Calculated properties

| formula | space group | functional | remark | formation energy [eV/atom] |
|---|---|---|---|---|
| Hf₂AgNi | Amm2 | hybrid DFT (HSE06) | doubtful: it includes the strain energy of another functional's geometry | -0.05 |